Simulation summary

DFT-r2SCAN run on YNi3Si2 (space group #74), (211) facet, ISPIN = 1 finished: E_vac − E_F = 4.30 eV
DFT-r2SCAN run on orthorhombic SRO, (100) facet finished: E_vac − E_F = 4.37 eV [measured: SrRuO3 (Pnma): work function 5.3 eV (approximate value)]
DFT-r2SCAN run on Hf2InN (space group #194), (10-10) facet finished: E_vac − E_F = 3.71 eV
DFT-r2SCAN run on Sc3TaN4 (space group #13), (10-1) facet finished: E_vac − E_F = 2.25 eV
r²SCAN+rVV10 run on 1T-niobium ditelluride, (0001) facet finished: E_vac − E_F = 4.77 eV
DFT-r2SCAN run on Zr2CuSi4 (space group #63), (171) facet finished: E_vac − E_F = 4.34 eV
DFT-r2SCAN run on ScMo2O6 (space group #136), (100) facet finished: E_vac − E_F = 4.57 eV
DFT-r2SCAN run on LaNi4As2 (space group #136), (211) facet finished: E_vac − E_F = 3.71 eV
DFT-r2SCAN run on BaPdGa (space group #62), (101) facet finished: E_vac − E_F = 2.42 eV
DFT-r2SCAN run on Ba2PaO4 (space group #55), (111) facet finished: E_vac − E_F = 2.27 eV
DFT-r2SCAN run on Cu2Te3 (space group #12), (20-1) facet finished: E_vac − E_F = 4.81 eV
DFT-r2SCAN run on Ti3Ta2C4 (space group C2/m), (201) surface finished: E_vac − E_F = 3.81 eV
r²SCAN+rVV10 run on Pt7InSb2 (space group #139), (116) facet finished: E_vac − E_F = 5.00 eV
DFT-r2SCAN run on SrPdIn (space group #62), (112) facet finished: E_vac − E_F = 3.22 eV
DFT-r2SCAN run on TiPtSi (space group #62), (100) facet finished: E_vac − E_F = 3.12 eV
r²SCAN+rVV10 run on BaSi (space group Cmcm), (010) surface finished: E_vac − E_F = 1.73 eV
DFT-r2SCAN run on T1-pentamolybdenum trisilicide, (301) facet finished: E_vac − E_F = 4.42 eV
DFT-r2SCAN run on GeSiTe3 (space group P-31m), (10-13) surface finished: E_vac − E_F = 4.93 eV
DFT-r2SCAN run on CrZn5 (space group #65), (151) facet finished: E_vac − E_F = 4.33 eV
DFT-r2SCAN run on Pd9ZnSb2 (space group P4/mmm), (111) surface finished: E_vac − E_F = 4.52 eV
DFT-r2SCAN run on NbCuSi (space group #129), (110) facet finished: E_vac − E_F = 4.48 eV
DFT-r2SCAN run on Li3MgAu2 (space group #12), (001) facet finished: E_vac − E_F = 2.73 eV
DFT-r2SCAN run on CaNi5Si2 (space group #71), (100) facet, ISPIN = 1 finished: E_vac − E_F = 4.03 eV
DFT-r2SCAN run on TiMo7 (space group #123), (111) facet finished: E_vac − E_F = 3.99 eV